DFT results

Within harmonic transition-state theory on optB88-vdW//rev-vdW-DF2, the reaction SiH3Cl* → SiH2Cl* + H* on Si-terminated tetragonal MoSi2(112) precovered with 6.5 Br per nm² (1.24 nm² cell) (remark: the same calculation in rev-vdW-DF2 missed its lab check on clean surfaces' barriers; the surface itself rearranges; the layer has a lower arrangement that the search missed; the barrier may be too high, as the path starts above the reactants' lowest state; the layer rearranges into a higher form than its reference, and a lower one may exist) is found to have a log10(k1/s⁻¹), forward step, T = 200 °C of 0.2, a log10(k1/s⁻¹), forward step, T = 300 °C of 2.2 and a log10(k1/s⁻¹), forward step, T = 400 °C of 3.6.

Within harmonic transition-state theory on r2SCAN+rVV10//rev-vdW-DF2, the reaction H2* → 2 H* on Mo(110) precovered with 2.3 (EtCp) per nm² (1.75 nm² cell) (remark: the same calculation in rev-vdW-DF2 missed its lab check on clean surfaces' barriers; an adsorbed state may be short-lived; it may split as it lands; the saddle has no imaginary mode on a rigid slab; the saddle is mainly another motion than the bond's breaking) is found to have a log10(k1/s⁻¹), forward step, T = 200 °C of 12.8, a log10(k1/s⁻¹), forward step, T = 300 °C of 12.8 and a log10(k1/s⁻¹), forward step, T = 400 °C of 12.8.